1. Co 6-mer on Si(111) with a complete CH3 termination of one CH3 on every top Si atom, lowest form found, unreacted with the surface: rev-vdW-DF2 (remark: the same calculation in r2SCAN+rVV10 missed its lab check; an atom lies within the surface; may include a change of the surface itself; includes the cost of raising sunken adatoms to the surface; a larger cell may hold a lower, longer shape; rests on an intact structure that is metastable against reacting with the surface) detachment energy of one atom to an isolated adatom -2.02 eV
2. amorphous In-Ga-Zn oxide (In:Ga:Zn = 1:3:2), Ga atom (with a share of the trapped electrons; neighbours O at 1.86, 1.89 and 1.90 Å; nearest metal Ga at 2.51 Å; 1.6 Å from the defect) at an O vacancy (charge 0; the missing O was bonded to 1 In and 2 Ga; nearest metals Ga at 1.5 Å, Ga at 1.6 Å, In at 2.7 Å, Zn at 3.3 Å and In at 3.5 Å): LAK on r2SCAN geometries (remark: such values missed their lab check; a learned potential made the glass) C_Q (e²qQ/h) of ⁷¹Ga -16.8 MHz, quadrupolar asymmetry 0.40
3. clean AlN(0001)-2×2 with Al adatoms, reaction C3H8(g) → CH(CH3)2* + H* (dissociative adsorption; CH(CH3)2 goes to the Al rest atom and H to the Al adatom) at an adatom and the nearest rest atom (bare Al and bare Al), 1.00 nm² cell: rev-vdW-DF2//r2SCAN+rVV10 (remark: not checked against measurements) adsorption energy prior to reaction, negative for binding -0.25 eV, reaction energy relative to the separated reactants -0.49 eV, reaction energy relative to the separated reactants, product at the best site found -0.75 eV
4. second saddle point on the path by which HF and H3O⁺ together cleave the Si–O bond of the SiO2 model compound Si(OSiH3)(OH)F-OSiH3 in water, 3 further explicit waters, etchant at 1 mol/L, its parts already together, associative path; at this point: H transfer: ωB97M-V/SMD//B3LYP-D4 Wiberg bond index (WBI) for the Si-O bond to the departing group 0.47, IAO charge on the central Si atom 1.97 e, net atomic charge of the leaving O from IAO population analysis -0.92 e
5. the aqueous cleavage of the Si-N bond of Si(NH2)3-NH2 (a cluster model of silicon nitride) by H3PO4 with H3O⁺, 3 further explicit waters, etchant at 1 mol/L, its parts already together, associative path: ωB97M-V/C-PCM//B3LYP-D4 (remark: this method missed its lab check; probably overstates the barrier, as another protonated group would leave first; ωB97M-V's Si-N barriers are far below those from measured etch rates) overall free-energy barrier ΔG‡ (25 °C, largest climb from the reactants or any earlier minimum, even an off-pathway one) 89.0 kJ/mol, log10 of the pseudo-first-order Eyring rate constant per bond in s⁻¹ at 25 °C and 1 mol/L preassociated etchant -2.8
6. In-Zn-O in the amorphous phase (In:Zn at. ratio 1:1), In atom (neighbours O at 2.14, 2.22, 2.23, 2.24, 2.26 and 2.29 Å; nearest metal Zn at 2.91 Å; 4.82 Å from the defect) at an O vacancy (charge +1; the missing O was bonded to 1 In and 2 Zn; nearest metals Zn at 1.7 Å, Zn at 1.9 Å, In at 2.4 Å, In at 3.4 Å and Zn at 3.6 Å): LAK on r2SCAN geometries (remark: a learned potential made the glass; it may ionize in a larger cell; this form is never the stable one in HSE06) N_s↑ − N_s↓ in the atom's PAW sphere 0.003 electrons, p-electron spin moment of the atom within its PAW sphere 0.000 electrons, d contribution to the atomic spin moment inside the PAW sphere 0.000 electrons
7. fcc copper (111) junction containing 3 fluorine atoms per square nanometre at the interface, listed from the bottom up, close-packed rows parallel, the two leads aligned: r²SCAN (remark: an idealized interface) average Bader charge of F atoms in the interlayer -0.74 e, closest F-Cu approach 2.11 Å
8. amorphous multicomponent oxide with In, Ga and Zn cations in a mole ratio of 2:1:1, O atom (bonded to 2 In and 1 Ga; to 3 In and 1 Ga without the defect; 3.34 Å from the defect) at an O vacancy (charge 0; the missing O was bonded to 4 In; nearest metals In at 1.9 Å, In at 2.2 Å, In at 2.6 Å, In at 2.7 Å and Zn at 3.2 Å): LAK on r2SCAN geometries (remark: such values missed their lab check; a learned potential made the glass) ¹⁷O quadrupolar coupling constant C_Q 5.29 MHz
9. gas-phase dissociative ionization e⁻ + Ru(EtCp)Et(CO) → Ru(EtCp)Et⁺ + CO + 2 e⁻: B2GP-PLYP-D3(BJ)//ωB97X-D3(BJ) (remark: not checked against measurements) thermodynamic threshold (T = 0 K) 8.87 eV
10. amorphous In-Ga-Zn oxide (In:Ga:Zn = 4:1:1), O atom (bonded to 4 In; 3.78 Å from the defect) at interstitial H (charge +1; as a hydroxyl; nearest metals In at 2.4 Å, In at 2.6 Å, In at 2.7 Å, Zn at 2.7 Å and In at 3.1 Å): r²SCAN (remark: such values missed their lab check; a learned potential made the glass) ¹⁷O quadrupolar coupling constant C_Q -1.38 MHz, quadrupolar asymmetry 0.51
11. Si0.5Ge0.5(100)-(2×1), with one H on each dimer atom, after adsorbing 13.1 O per nm², reaction H2O(g) → O(surface) + H2(g), 1.23 nm² cell: RPBE//r2SCAN+rVV10 (remark: r2SCAN+rVV10 missed its lab check on metals; a rebuilt layer, which a real surface needn't reach; one random arrangement of the alloy) mean ΔE_rxn from zero up to this coverage -0.93 eV
12. the gas-phase reaction cyclo[C(CH2CH3)(SiH3)CHCHCHCH] → cyclo[C(CHCH3)CHCHCHCH] + SiH4: PBE0-D3(BJ) absolute value of the TS imaginary frequency 813 cm⁻¹, TS C···H distance (bond cleavage) 1.359 Å, TS Si···C distance (bond cleavage) 2.498 Å, r(Si···H) of the newly forming bond in the transition structure 1.62 Å